At the r2SCAN+rVV10 level, the band of the N-H stretch of weakly hydrogen-bonded NH bonded to two Si (2 modes per cell) at the reacting site after the step N-H* + N-Hf(NH2)3* → (N)2Hf(NH2)2* + NH3 (earlier: HfCl4 binds at N-H and loses Cl as HCl, then NH3 replaces the grafted group's Cl with NH2, releasing HCl (three times)) on β-Si3N4(0001) with 6.0 NH2 and 6.0 NH per nm² (1.5 nm² cell) (remark: such values missed their lab check in r2SCAN+rVV10; the product may have lower forms; rough for a hydrogen-bonded group) shows an anharmonic frequency (Morse estimate) of 3265 cm⁻¹.
According to r2SCAN+rVV10, the band of the O-H stretch of hydrogen-bonded OH bonded to Si (the lower in wavenumber of 2 such; one mode per cell) at the reacting site after the step O-H* + HfCl4 → O-HfCl3* + HCl on (10-10) surface of α-quartz SiO2 bearing 7.6 vicinal silanols per nm² (cell area 1.3 nm²) (remark: such values missed their lab check in r2SCAN+rVV10; the product may have lower forms; rough for a hydrogen-bonded group) has an anharmonic frequency (Morse estimate) of 3244 cm⁻¹.